Computed values

Q: What does TASK give for the H-decorated O vacancy close to the interface of SiO2 on Si(001) (z = 5.3 Å into amorphous SiO2, with z = 0 at interface 1) (remark: one site in one model; shallow levels aren't counted)?
A: The stable charge with the Fermi level at the VBM of Si is 1 e and the stable charge with the Fermi level at the CBM of Si is 0.00 e.

Q: What does HSE give for V_O near the interfaces of a HfO2/SiO2 bilayer on Si(001) (located 2.8 Å into the amorphous HfO2 film from interface 3, the second SiO2/HfO2 interface, bonded to 4 Hf atoms) (remark: one site in one model; shallow levels aren't counted; the defect moves or rebonds away from this site; a lower structure may be missing)?
A: The stable charge with the Fermi level at the VBM of Si is 2 e and the stable charge with the Fermi level at the CBM of Si is 0.00 e.

Task: estimate the HSE result for H interstitial near the interfaces of ZrO2 on SiO2 on Si(001) (2.7 Å on the a-SiO2 side of interface 3, the second one between SiO2 and ZrO2, +1 state bonded to 1 O, -1 state bonded to 1 Si) (remark: one site in one model; shallow levels aren't counted).
Answer: stable charge with the Fermi level at the VBM of Si 1 e and stable charge with the Fermi level at the CBM of Si -1 e

Q: What does HISS give for V_O near the interfaces of a Hf0.5Zr0.5O2/SiO2 bilayer on Si(001) (lower Si(001)/a-SiO2 interface (interface 4), 2.6 Å into the a-SiO2, site bonded to 2 Si) (remark: one site in one model; shallow levels aren't counted; includes a wider rearrangement of the stack)?
A: The stable charge with the Fermi level at the VBM of Si is 2 e and the stable charge with the Fermi level at the CBM of Si is 0.00 e.

Q: What does TASK give for C on Si's site with added H near the interface of HfO2 on Si(001) (3.2 Å into the Si from interface 1, the upper (001) face of Si against HfO2) (remark: one site in one model; shallow levels aren't counted; the passivant doesn't stay bonded at the defect; its depth differs with its charge)?
A: The stable charge with the Fermi level at the VBM of Si is 1 e and the stable charge with the Fermi level at the CBM of Si is -1 e.

Q: What does HSE give for missing N atom near the interface of a Si3N4 film on Si(111) (3-coordinated site (all Si) in amorphous Si3N4, 5.4 Å away from interface 1) (remark: one site in one model; shallow levels aren't counted; the defect moves or rebonds away from this site)?
A: The stable charge with the Fermi level at the VBM of Si is 1 e and the stable charge with the Fermi level at the CBM of Si is -1 e.